formula & theory & remark & rate per path of descending the step by exchange (25 °C) [s⁻¹] & rate per path of descending the step by exchange (100 °C) [s⁻¹] & rate per path of descending the step by exchange (250 °C) [s⁻¹] & rate per path of descending the step by exchange (400 °C) [s⁻¹] \\
\hline
one adsorbed gold atom at a step with a triangular microfacet (B type) on the (0001) surface of magnesium & transition-state theory on RPBE with r²SCAN+rVV10's prefactor & the same calculation in r2SCAN+rVV10 missed its lab check on barriers; the adatom is metastable, as it's lower once it enters or rearranges the surface; the prefactor is assumed, and may be tenfold off; only a scale, as the barrier is under 3 kT & 1.7e+11 & 2.7e+11 & 4.3e+11 & 5.7e+11 \\
isolated Nb adatom at a close-packed step edge of Ag(100) & transition-state theory on r²SCAN+rVV10 & this method missed its lab check on barriers; the adatom is metastable, as it's lower once it enters or rearranges the surface; the prefactor is assumed, and may be tenfold off & 2.9e+06 & 4.6e+07 & 1.1e+09 & 6.3e+09 \\
single manganese adatom at an A-type step, with its square microfacet, on Ru(0001) & transition-state theory on RPBE with PBEsol's prefactor & the same calculation in r2SCAN+rVV10 missed its lab check on barriers; the prefactor is assumed, and may be tenfold off & 3.8 & 890 & 450000 & 1.4e+07 \\